Simulation summary

Calculations on a (100)-oriented HfO2 surface [P4_2/nmc, No. 137] (film thickness 5.3 Å) with revPBE yield an ionization potential of 4.3 eV.

With PBE+D3(BJ), we obtain for an atomically thin sheet of ordered MoS1.5Se0.5 [C2/m, No. 12] (2-layer-thick film) an ionization potential of 5.0 eV.